DFT results

Compound  Method  Remark  Electron barrier [eV]  Hole barrier [eV]
CuAl(001) [C2/m] deposited on CdS(110) [F-43m]  r²SCAN+rVV10 with HSE06 band edges  this method failed a lab check: a barrier's change between two metals on one substrate  0.09  2.03